{"compound": "Mg3ZnTe4", "space_group": "P-43m", "system": "(210) surface, ending in Te over MgZn, from the bulk band edges", "method": "r2SCAN+rVV10", "electron affinity [eV]": 3.56}
{"compound": "BiMg2VO6", "space_group": "Pnma", "system": "(100) surface, ending in O over O and V, from the bulk band edges", "method": "HSE06", "electron affinity [eV]": 4.44}
{"compound": "double perovskite bismuth nickel manganese oxide(010)", "space_group": "P2_1/c, #14", "system": "terminated by O over O, from the bulk band edges", "method": "HSE06", "electron affinity [eV]": 4.30}
{"compound": "CaZn3(CO3)4(11-23)", "space_group": "R32, #155", "system": "terminated by O (out of 3 O) over half a layer of Zn, C, 2 O, half a layer of O, O, ZnC (out of ZnC2), 3 O, half a layer of O and C, from the bulk band edges", "method": "r2SCAN", "electron affinity [eV]": 2.47}